We ran optB88-vdW//r2SCAN+rVV10 on the reaction O-[C4H12NSi]* + MoO2Br2 → O-MoOBr2(O[C4H12NSi])* at a full inhibitor layer of bis(dimethylamino)dimethylsilane (bound by SiMe2(NMe2)2 + H* → SiC4H12N* + C2H7N; 2.1 per nm²) on a-SiO<sub>2</sub> with an OH site density of 4.1 sites/nm² (A = 1.45 nm² per cell) (remark: not checked against measurements; one patch of a glass that a learned potential made; the slab has a lower form) and found that its apparent barrier (transition state vs. separated reactants) is 0.89 eV, its barrier height measured from the adsorbed state is 1.73 eV and its ΔE<sub>rxn</sub> (separated reactants → adsorbed products) is -0.29 eV. We ran r2SCAN+rVV10 on the reaction RuCp2 → C10H9Ru* + H* (by C-H scission; RuCp2 = bis(cyclopentadienyl)ruthenium) at a full inhibitor layer of trimethoxy(propyl)silane (bound by Si(nPr)(OMe)3 → SiC6H15O3* + ½ H2; 1.9 per nm²) on clean Ru(0001) surface (A = 1.57 nm² per cell) (remark: not checked against measurements; the inhibitors move aside, over an unknown barrier) and found that its apparent barrier (transition state vs. separated reactants) is 0.27 eV, its barrier height measured from the adsorbed state is 1.00 eV, its shift of the transition-state energy by the inhibitor, inhibited less uninhibited surface, each at its best site is 2.35 eV and its ΔE<sub>rxn</sub> (separated reactants → adsorbed products) is -0.39 eV. We ran r2SCAN+rVV10 on the reaction N-H* + APTES → N-Si(OEt)2(C3H8N)* + EtOH (APTES = (3-aminopropyl)triethoxysilane) on amorphous Si<sub>3</sub>N<sub>4</sub> with 4.3 NH<sub>2</sub> and 4.3 NH per 100 Å² of surface (A = 1.16 nm² per cell) (remark: this method missed its lab check on barriers; a higher saddle may lie on the way; its edge-sharing tetrahedra may be unusually reactive; one patch of a glass that a learned potential made; the slab has a lower form) and found that its apparent barrier (transition state vs. separated reactants) is 0.13 eV. When the reaction [C6H6N]* + AlMe2(OiPr) → Me* + [C6H6N]AlMe(OiPr) (AlMe2(OiPr) = isopropoxodimethylaluminium) at a full inhibitor layer of aniline (bound by aniline + OH* → C6H6N* + H2O; 4.5 per nm²) on amorphous Al2O3 with 7.2 OH per nm² (1.11 nm² cell) is calculated with ωB97M-V//r2SCAN+rVV10 (remark: not checked against measurements; a higher saddle may lie on the way; an unconfirmed saddle; one patch of a glass that a learned potential made; the slab has a lower form), the apparent barrier (transition state vs. separated reactants) is 2.00 eV and the barrier height measured from the adsorbed state is 2.61 eV. We ran ωB97M-V//r2SCAN+rVV10 on the reaction [C6H6N]* + HfCp2Cl2 → Cl* + [C6H6N]Hf(C5H5)2Cl (HfCp2Cl2 = dichlorobis(cyclopentadienyl)hafnium) at a full inhibitor layer of aniline (bound by aniline + OH* → C6H6N* + H2O; 4.2 per nm²) on a-HfO<sub>2</sub> with an OH site density of 6.7 sites/nm² (A = 1.19 nm² per cell) (remark: not checked against measurements; one patch of a glass that a learned potential made) and found that its apparent barrier (transition state vs. separated reactants) is 0.98 eV, its barrier height measured from the adsorbed state is 1.85 eV, its ΔE<sub>rxn</sub> (separated reactants → adsorbed products) is -0.67 eV and its reaction energy between isolated reactants and isolated products is 0.60 eV. When the reaction [C2H5S]* + HfCl4 → Cl* + [C2H5S]HfCl3 at a full inhibitor layer of ethanethiol (bound by EtSH → C2H5S* + ½ H2; 6.1 per nm²) on bare W(110) (1.48 nm² cell) is calculated with rev-vdW-DF2//r2SCAN+rVV10 (remark: not checked against measurements; from a constrained structure, not a true saddle; the top may be a constrained point on the way into the layer), the apparent barrier (transition state vs. separated reactants) is 1.85 eV. We ran r2SCAN+rVV10 on the reaction Mo(NMe2)4 → Mo(NMe2)3* + NMe2* (Mo(NMe2)4 = tetrakis(dimethylamido)molybdenum) at a full inhibitor layer of acetylacetone (enol) (bound by Hacac → C5H7O2* + ½ H2; 3.3 per nm²) on clean Mo(110) surface (A = 1.54 nm² per cell) (remark: not checked against measurements; from a constrained structure, not a true saddle; the inhibitors move aside, over an unknown barrier) and found that its apparent barrier (transition state vs. separated reactants) is 4.30 eV, its barrier height measured from the adsorbed state is 5.03 eV and its shift of the transition-state energy by the inhibitor, inhibited less uninhibited surface, each at its best site is 8.57 eV. When the reaction RuO4 → RuO3* + O* at a full inhibitor layer of trimethoxy(phenyl)silane (bound by SiPh(OMe)3 → SiC8H11O2* + CH3O*; 1.1 per nm²), less one molecule per cell, on bare TiN(100) (1.78 nm² cell) is calculated with optB88-vdW//r2SCAN+rVV10 (remark: not checked against measurements; an unconfirmed saddle; other bonds change too), the apparent barrier (transition state vs. separated reactants) is -6.55 eV and the shift of the transition-state energy by the inhibitor, inhibited less uninhibited surface, each at its best site is -0.48 eV.